Simulation summary

## BeAgGaS3 (P-1), neutral Ga vacancy, 36-atom cell, from the pure elements
LDA results
formation energy: 3.2 eV

## α-quartz SiO2 (P3121), (0001) surface, 5.5 Å film
HSE03 results
theoretical band gap: 4.8 eV
measured: bulk SiO2 (quartz, P3121): band gap 9.0 eV (approximate)

## Ga6P5N (P31m)
r2SCAN results
formation energy: -0.5 eV per atom

## Ba2SrTi3O9 (Pm), N substituting for O (site 1 of 9), 5.56% N
PBE results
net spin moment of the cell: 1 μB
largest spin moment on one atom: 0.593 μB